We ran PBEsol ΔSCF on r2SCAN+rVV10 geometries on a surface Ga atom (bonded to 3 O, and to N of the adsorbate; 1.1 Å below the adsorbate-free surface's top heavy atom) beside the adsorbed product of the step O-H* + O-Hf(NMe2)3* → (O)2Hf(NMe2)2* + HNMe2 (earlier: Hf(NMe2)4 binds at O-H and loses NMe2 as HNMe2) on amorphous InGaZnO4 surface with OH at an areal density of 6.9 nm⁻² (0.86 nm⁻² coverage) (remark: its lab check passed, but had no case like this; one small patch, and a learned potential made the glass; the surface is metastable, as it has a lower form; its calibration, in a metal, may not carry over; the product may have lower forms) and found that its Ga 2p3/2 BE (vs. E_vac of the adsorbate-free surface, one-point calibration to experiment) is 1121.89 eV.
When a surface Ga atom (bonded to 5 O; 1.8 Å below the adsorbate-free surface's top heavy atom) beside reacted SiH2Cl2 (split into SiH2 (on O) and 2 × Cl (on Ga)) on pristine (010) facet of β-phase Ga2O3 (0.73 nm⁻² coverage) is calculated with r2SCAN ΔSCF on r2SCAN+rVV10 geometries (remark: its lab check passed, but had no case like this; the surface is metastable, as it has a lower form; its calibration, in a metal, may not carry over; other products may be lower), the Ga 2p3/2 BE (vs. E_vac of the adsorbate-free surface, one-point calibration to experiment) is 1123.82 eV.
When a surface Ga atom (bonded to 3 As, and to N of the adsorbate; 0.4 Å below the adsorbate-free surface's top heavy atom) beside intact adsorbed N2H4 on bare GaAs (110) substrate (0.74 nm⁻² coverage) is calculated with HSE06 ΔSCF on r2SCAN+rVV10 geometries (remark: its lab check passed, but had no case like this; its calibration, in a metal, may not carry over), the Ga 2p3/2 BE (vs. E_vac of the adsorbate-free surface, one-point calibration to experiment) is 1121.88 eV.
We ran PBEsol ΔSCF on r2SCAN+rVV10 geometries on a surface Ga atom (bonded to 3 N, and to Pt of the adsorbate; level with the adsorbate-free surface's top heavy atom) beside reacted Pt(MeCp)Me3 (split into C8H13Pt (on Ga and N) and CH3 (on Ga)) on bare GaN (10-10) substrate (1.01 nm⁻² coverage) (remark: its lab check passed, but had no case like this; its calibration, in a metal, may not carry over; other products may be lower) and found that its Ga 2p3/2 BE (vs. E_vac of the adsorbate-free surface, one-point calibration to experiment) is 1121.46 eV.